Simulation summary

| compound | space group | system | method | remark | magnetic moment per atom [μB/atom] |
|---|---|---|---|---|---|
| (11-20)-oriented trigonal rubidium nickel indium chloride RbNiInCl6 surface | P312 | 12.7 Å thick layer | r2SCAN+rVV10 | - | 0.22 |
| (010)-oriented monoclinic lanthanum scandium titanium oxide La2ScTiO6 surface | P21/c | 11.3 Å thick layer | DFT (PBEsol) | - | 0.10 |
| TmCo2Ge2 | I4/mmm | (100) surface, 3.9 Å film | DFT (PBEsol) | - | 0.48 |
| (11-20)-oriented rhombohedral intermetallic CoNiCu3 surface | R3m | 6.2 Å thick layer | DFT (PBEsol) | - | 0.41 |
| monoclinic barium silver vanadium telluride BaAgVTe3 | P21/m | - | r2SCAN meta-GGA | - | 0.34 |
| (110)-oriented tetragonal intermetallic Co2Pt3 surface | I4/mmm | 7.6 Å thick layer | r2SCAN meta-GGA | - | 1.04 |
| Ni3Cu4 | C2/m | (001) surface, 5.2 Å film | r2SCAN+rVV10 | - | 0.31 |
| (001)-oriented rock salt chromium nitride surface | - | 18.2 Å thick layer | HSE06 hybrid DFT | not the ground state | 1.49 |
| NiBi2O6 | P42/mnm | - | PBEsol+SOC | doubtful | 0.14 |
| (110)-oriented monoclinic calcium vanadium oxide CaV3O8 surface | C2/m | 9.3 Å thick layer | HSE06 hybrid DFT | - | 0.08 |
| intermetallic CoPtCuAl5 | - | slab cut parallel to the (110) plane, thickness of about 8 Å, with substitution of the outermost Al by Ni | DFT (PBEsol) | - | 0.17 |
| hexagonal intermetallic MnNi5 | P-62m | - | optB88-vdW | - | 1.01 |
| V4Fe5Al | P4/mmm | (110) surface, 8.0 Å film | DFT (PBEsol) | - | 0.00 |
| Pt3Ni | Pmmm | (110) surface, 8.8 Å film | HSE06 hybrid DFT | - | 0.62 |
| (100)-oriented tetragonal terbium silver telluride TbAgTe2 surface | P-421m | 13.9 Å thick layer | DFT (PBEsol) | not the ground state | 1.50 |
| (11-20)-oriented α-iron(III) oxide surface | R-3c | 7.0 Å thick layer | r2SCAN meta-GGA | - | 1.73 |
| (110)-oriented cubic iridium cobalt germanide IrCoGe2 surface | Fm-3m | 8.5 Å thick layer | r2SCAN meta-GGA | - | 0.36 |
| Nb2Fe | I4/mmm | (100) surface, 7.8 Å film | HSE06 hybrid DFT | - | 0.60 |
| MnAlSi | P4/nmm | - | DFT-LDA | - | 0.55 |
| FePt4Pd | - | (101) film, about 11 Å thick, with Au for the outermost Pt | r2SCAN meta-GGA | - | 0.75 |
| rhombohedral zinc lead manganese oxide Zn2PbMnO6 | R3 | - | DFT (PBEsol) | - | 0.30 |
| tetragonal samarium ruthenium germanide SmRuGe | P4/nmm | - | DFT (PBEsol) | - | 2.00 |
| tetragonal intermetallic Sc5CoAg4 | P4/mmm | - | DFT (PBEsol) | - | 0.04 |
| tetragonal intermetallic MnRuIn2Sn2 | P4212 | - | BEEF-vdW | - | 0.50 |
| (100)-oriented tetragonal intermetallic Co2PtPd surface | P4/nmm | 6.6 Å thick layer | DFT (PBEsol) | - | 1.15 |
| (101)-oriented tetragonal intermetallic TiAu2 surface | I4/mmm | 9.5 Å thick layer | r2SCAN meta-GGA | - | 0.32 |
| monoclinic intermetallic FePd3Ni2 | P2/m | - | r2SCAN meta-GGA | - | 1.02 |
| (11-20)-oriented hexagonal intermetallic MnCuGa surface | P-6m2 | 4.1 Å thick layer | BEEF-vdW | - | 1.13 |
| orthorhombic plutonium nickel carbide PuNiC2 | Amm2 | - | HSE06 hybrid DFT | - | 1.33 |
| CoPt3Ni3 | - | (010) film, about 7 Å thick (on the ordered crystal's own axes), with Pd for the outermost Pt | BLYP | - | 0.72 |
| (110)-oriented tetragonal intermetallic Mn2CoZn surface | P4mm | 4.0 Å thick layer | HSE06 hybrid DFT | - | 2.48 |
| (001)-oriented orthorhombic zirconium chromium nitride Zr2CrN3 surface | Immm | 9.3 Å thick layer | DFT-LDA | - | 0.49 |